Calculated properties

compound, space group, functional, remark, result
La4Pt3Zn, Pmm2, DFT (r2SCAN), -, rigidity modulus 16.0 GPa; Young's modulus 44.6 GPa; Poisson's ratio σ 0.40; D_calc 9.68 g/cc; bulk modulus (K) 73.9 GPa; universal anisotropy index (5G_V/GR + KV/KR − 6) 0.87
Ca2NiO6Pt, #14, r2SCAN+U, -, spin polarisation at the Fermi level 96 %
Mg5NbRh6, #65, DFT (r2SCAN), -, B0 142 GPa
half-Heusler AuBiCa, -, r2SCAN+rVV10, -, second-order elastic constant C11 95.5 GPa; second-order elastic constant C12 43.9 GPa; second-order elastic constant C44 31.2 GPa
AsGe2LiO6, #15, DFT (r2SCAN), -, magnitude of the Ge quadrupole coupling constant 27.8 MHz; highest nuclear quadrupole resonance frequency of germanium 4.55 MHz; principal EFG component Vzz at the As site -22.9 ×10²¹ V/m²; As quadrupolar asymmetry parameter ηQ 0.15; magnitude of the As quadrupole coupling constant 172 MHz; highest nuclear quadrupole resonance frequency of arsenic 86.3 MHz
Pb(HF)2(AsF6)2, P-1, r2SCAN+rVV10, -, V/N 14 Å3/atom
MgNbNi2, #123, DFT (r2SCAN), -, product of resistivity and electron mean free path along the least favourable axis 16.4 ×10⁻¹⁶ Ω m²
NbNi2Zn, #59, DFT (r2SCAN), "metallic, and in good metals electrons carry most of the heat", K/μ 4.28; vl 5.34 km/s; transverse wave speed cT 2.25 km/s; vm 2.55 km/s; characteristic Debye temperature Θ 323 K; theoretical minimum κL 1.0 W/m·K
C6Cs2MnN6Na, #14, hybrid DFT (HSE06), -, calculated E_gap 2.6 eV
Rb3Ag2CeF9, P-3m1, hybrid DFT (HSE06), -, calculated direct band gap 1.34 eV; calculated band gap including spin-orbit coupling 1.23 eV; calculated lowest direct bandgap including spin-orbit interaction 1.23 eV
H6MnO6Ra2, #14, r2SCAN+U, -, calculated E_gap 2.7 eV
Ce2O11Te4, #15, r2SCAN+U shifted to the HSE06 gap, -, lowest photon energy with direct absorption coefficient α_dir ≥ 1 μm⁻¹ 3.15 eV; calculated optical absorption onset relative to Eg 0.12 eV; lowest photon energy with direct absorption coefficient α_dir ≥ 10 μm⁻¹ 5.63 eV; absorption coefficient at 589 nm from direct transitions 0.00 per μm; photovoltaic efficiency limit of a 0.5 μm film from direct optical transitions 2.3 %
Co2FeRhSe6, #146, hybrid DFT (HSE06), -, calculated E_gap 0.0 eV
In2Mg3Ni4, #164, DFT (r2SCAN), -, real part ε1 of the complex permittivity for 633 nm light -1.8; ε″(633 nm) 9.8
AgGeSr, #187, DFT (r2SCAN), -, electronic DOS at the Fermi energy 0.36 per eV per atom
Ca2AuZn3, Fmmm, DFT (r2SCAN), -, bare Drude plasma energy 5.31 eV; minimum Drude plasma frequency over polarization directions 5.05 eV; first (lowest) plasmon energy 11.07 eV; quasi-static Q_LSPR (−ε1/ε2) at 633 nm 1.7; αs (opaque sample) 23 %; daylight transmission at 10 nm thickness 44 %